We ran DFT (r2SCAN) on substitutional Re in Si (defect charge of -1) and found that its Re self-force constant (same in all directions) is 22.0 eV/Å².
When substitutional Re in C [Fd-3m, no. 227] (defect charge of -1) is calculated with DFT (r2SCAN), the Re self-force constant (same in all directions) is 58.6 eV/Å².